First-principles data

* NaAgO (I4/mmm): DFT-HSE06 calculated lowest direct bandgap 2.60 eV, calculated band gap with SOC 2.42 eV, ρ 4.66 g cm⁻³, formation energy ΔE_cp relative to the most competing phases -61 meV per atom
* Ag3MnF7 (P4/mnc): r²SCAN+rVV10 volume per atom 13.1 Å^3/atom
* Y3In (Pm-3m): DFT-r2SCAN calculated band-gap energy 0.00 eV
* Hf2NiAl3 (R-3m), (11-23) surface plane, spin polarisation off: DFT-r2SCAN E_vac − E_F 4.10 eV